Simulation summary

formula & space group & case & functional & calculated direct band gap [eV] \\
\hline
Au$_{4}$Fr$_{4}$SSe$_{3}$ & Imm2 & at 4.5 GPa & TASK & 3.045 \\
α-O$_{7}$V$_{2}$Zn$_{2}$ & - & - & HISS & 4.806 \\
CsGeI$_{6}$Sb & P312 & at 3 GPa & PBE0 & 3.450 \\
HfN$_{2}$Sr & P4/nmm & - & HSEsol & 2.471 \\
Ag$_{2}$BeBr$_{4}$ & I$\bar{4}$2m & - & DFT-r2SCAN & 2.948 \\
GaAl2P2Sb & I-4m2 & at 1 GPa & DFT-HSE06 & 1.759 \\
Br$_{4}$Si & I$\bar{4}$2m & - & rVV10 & 3.674 \\
LiHSe & Cc & - & optB88-vdW & 2.644 \\